| Formula | Symmetry | Theory | Nearest-neighbour bond length d(Cr–C) [angstrom] | Nearest-neighbour bond length d(Cr–S) [angstrom] | Nearest-neighbour bond length d(Cr–Ga) [angstrom] |
|---|---|---|---|---|---|
| hexagonal C2Cr4GaS | P-6m2, hexagonal | r2SCAN | 2.02 | 2.42 | 2.72 |